Computed values

scandium cobalt gallium carbide (ScCo₂GaC) (Cmcm) / r2SCAN / magnitude of the Co quadrupole coupling constant: 52.6 MHz / frequency of the uppermost Co NQR line: 10.8 MHz / electric field gradient V_zz at Ga: 5.96 ×10²¹ V/m² / quadrupole asymmetry parameter for gallium: 0.31 / magnitude of the Ga quadrupole coupling constant: 24.6 MHz / frequency of the uppermost Ga NQR line: 12.5 MHz
Cl8 H2 Pu1 Sr1 (C2/m) / r2SCAN+rVV10 / magnitude of the H quadrupole coupling constant: 0.115 MHz / frequency of the uppermost H NQR line: 0.087 MHz
SrLaAg3 (Cmcm) / r2SCAN / magnitude of the La quadrupole coupling constant: 2.76 MHz / frequency of the uppermost La NQR line: 0.545 MHz
intermetallic Hf₂Bi (I4/mmm) / r2SCAN / magnitude of the Bi quadrupole coupling constant: 247 MHz / frequency of the uppermost Bi NQR line: 41.2 MHz
intermetallic TiCoAl₂ (Cmcm) / r2SCAN / magnitude of the Co quadrupole coupling constant: 22.9 MHz / frequency of the uppermost Co NQR line: 4.70 MHz / electric field gradient V_zz at Al: 1.72 ×10²¹ V/m² / quadrupole asymmetry parameter for aluminum: 0.09 / magnitude of the Al quadrupole coupling constant: 6.11 MHz / frequency of the uppermost Al NQR line: 1.83 MHz
cesium strontium protactinium oxide (Cs₂SrPa₂O₇) (I4/mmm) / r2SCAN / magnitude of the Sr quadrupole coupling constant: 2.38 MHz / frequency of the uppermost Sr NQR line: 0.397 MHz / electric field gradient V_zz at Pa: -5.49 ×10²¹ V/m² / quadrupole asymmetry parameter for protactinium: 0.00
intermetallic Pd₂Cu₂Ag₃ (Cmmm) / r2SCAN / magnitude of the Cu quadrupole coupling constant: 7.53 MHz / frequency of the uppermost Cu NQR line: 3.77 MHz
sodium magnesium vanadium chloride (NaMgVCl₆) (P-31c) / r2SCAN+U / magnitude of the Mg quadrupole coupling constant: 0.973 MHz / frequency of the uppermost Mg NQR line: 0.292 MHz / electric field gradient V_zz at V: 7.59 ×10²¹ V/m² / quadrupole asymmetry parameter for vanadium: 0.00 / magnitude of the V quadrupole coupling constant: 9.54 MHz / frequency of the uppermost V NQR line: 2.04 MHz
intermetallic RuPtGa₂ (P4/mmm) / r2SCAN / magnitude of the Ga quadrupole coupling constant: 7.75 MHz / frequency of the uppermost Ga NQR line: 3.88 MHz
intermetallic Sr₂Mg₃In₄Al (P-4m2) / r2SCAN / magnitude of the Al quadrupole coupling constant: 1.10 MHz / frequency of the uppermost Al NQR line: 0.329 MHz
Ge1 Li3 S8 Sc3 (R-3m) / r2SCAN / magnitude of the Sc quadrupole coupling constant: 5.80 MHz / frequency of the uppermost Sc NQR line: 1.24 MHz / electric field gradient V_zz at Ge: -1.59 ×10²¹ V/m² / quadrupole asymmetry parameter for germanium: 0.00 / magnitude of the Ge quadrupole coupling constant: 7.55 MHz / frequency of the uppermost Ge NQR line: 1.26 MHz
C₁₆H₁₉NO₃S (P2₁) / r2SCAN+rVV10 / magnitude of the S quadrupole coupling constant: 6.06 MHz / frequency of the uppermost S NQR line: 3.03 MHz
barium strontium calcium telluride (Ba₃SrCa₂Te₆) (C2/m) / r2SCAN+rVV10 / magnitude of the Ca quadrupole coupling constant: 0.296 MHz / frequency of the uppermost Ca NQR line: 0.063 MHz
Sr6YSc(BO3)6 (R-3) / r2SCAN / magnitude of the B quadrupole coupling constant: 2.63 MHz / frequency of the uppermost B NQR line: 1.33 MHz
Ba3MnPuS6 (R-3c) / r2SCAN+rVV10 / magnitude of the Mn quadrupole coupling constant: 5.71 MHz / frequency of the uppermost Mn NQR line: 1.71 MHz / electric field gradient V_zz at S: 3.19 ×10²¹ V/m² / quadrupole asymmetry parameter for sulfur: 0.15 / magnitude of the S quadrupole coupling constant: 5.35 MHz / frequency of the uppermost S NQR line: 2.69 MHz
intermetallic MnRu₃ (P6₃/mmc) / r2SCAN / magnitude of the Ru quadrupole coupling constant: 12.6 MHz / frequency of the uppermost Ru NQR line: 3.45 MHz
Cs2KMg2Br7 (I4/mmm) / r2SCAN+rVV10 / magnitude of the K quadrupole coupling constant: 0.151 MHz / frequency of the uppermost K NQR line: 0.075 MHz / electric field gradient V_zz at Mg: -0.40 ×10²¹ V/m² / quadrupole asymmetry parameter for magnesium: 0.00 / magnitude of the Mg quadrupole coupling constant: 1.92 MHz / frequency of the uppermost Mg NQR line: 0.577 MHz
Zn3Ga3Al (R-3) / r2SCAN / magnitude of the Ga quadrupole coupling constant: 4.38 MHz / frequency of the uppermost Ga NQR line: 2.43 MHz / electric field gradient V_zz at Al: 0.01 ×10²¹ V/m²
Al2 Ga2 Ge1 O8 (C2/m) / r2SCAN / magnitude of the Al quadrupole coupling constant: 2.84 MHz / frequency of the uppermost Al NQR line: 0.786 MHz / electric field gradient V_zz at Ge: -8.82 ×10²¹ V/m² / quadrupole asymmetry parameter for germanium: 0.37 / magnitude of the Ge quadrupole coupling constant: 41.8 MHz / frequency of the uppermost Ge NQR line: 6.89 MHz
intermetallic CsK₂Ga₉ (I-4m2) / r2SCAN / magnitude of the K quadrupole coupling constant: 2.38 MHz / frequency of the uppermost K NQR line: 1.21 MHz
intermetallic Ti₂IrPd (P4/mmm) / r2SCAN / magnitude of the Pd quadrupole coupling constant: 26.6 MHz / frequency of the uppermost Pd NQR line: 7.97 MHz
intermetallic Sr₂PdAu₄Sn₃ (P-4m2) / r2SCAN / magnitude of the Pd quadrupole coupling constant: 36.9 MHz / frequency of the uppermost Pd NQR line: 11.1 MHz
Li1 Na1 O4 Se1 (I-4) / r2SCAN / magnitude of the O quadrupole coupling constant: 10.5 MHz / frequency of the uppermost O NQR line: 3.15 MHz
CsLiBaF4 (Cmcm) / r2SCAN / magnitude of the Li quadrupole coupling constant: 0.075 MHz / frequency of the uppermost Li NQR line: 0.040 MHz / electric field gradient V_zz at Ba: -9.92 ×10²¹ V/m² / quadrupole asymmetry parameter for barium: 0.63 / magnitude of the Ba quadrupole coupling constant: 56.6 MHz / frequency of the uppermost Ba NQR line: 30.1 MHz
Ge1 Hg2 S4 (I-42m) / r2SCAN+rVV10 / magnitude of the S quadrupole coupling constant: 17.2 MHz / frequency of the uppermost S NQR line: 9.79 MHz
vanadium molybdenum selenide (V₂MoSe₆) (C2/m) / r2SCAN+rVV10 / magnitude of the Mo quadrupole coupling constant: 5.09 MHz / frequency of the uppermost Mo NQR line: 1.47 MHz
Zr4GeSb (P4/mcc) / r2SCAN / magnitude of the Ge quadrupole coupling constant: 62.3 MHz / frequency of the uppermost Ge NQR line: 10.4 MHz / electric field gradient V_zz at Sb: 25.8 ×10²¹ V/m² / quadrupole asymmetry parameter for antimony: 0.00 / magnitude of the Sb quadrupole coupling constant: 339 MHz / frequency of the uppermost Sb NQR line: 102 MHz
rubidium potassium magnesium hydride (Rb₃KMg₂H₈) (P-3m1) / r2SCAN / magnitude of the Mg quadrupole coupling constant: 6.15 MHz / frequency of the uppermost Mg NQR line: 1.85 MHz
Sr2Ca5Al2 (Cmce) / r2SCAN / magnitude of the Al quadrupole coupling constant: 6.61 MHz / frequency of the uppermost Al NQR line: 1.82 MHz
BaSrBr4 (R-3m) / r2SCAN+rVV10 / magnitude of the Sr quadrupole coupling constant: 2.53 MHz / frequency of the uppermost Sr NQR line: 0.422 MHz
Cl1 Cs1 F2 Ge1 (P2₁/m) / r2SCAN+rVV10 / magnitude of the Ge quadrupole coupling constant: 81.5 MHz / frequency of the uppermost Ge NQR line: 13.5 MHz / electric field gradient V_zz at Cl: 11.5 ×10²¹ V/m² / quadrupole asymmetry parameter for chlorine: 0.01 / magnitude of the Cl quadrupole coupling constant: 22.8 MHz / frequency of the uppermost Cl NQR line: 11.4 MHz
lithium americium ruthenium oxide (LiAm₂RuO₆) (P2₁/c) / r2SCAN / magnitude of the Ru quadrupole coupling constant: 22.4 MHz / frequency of the uppermost Ru NQR line: 5.96 MHz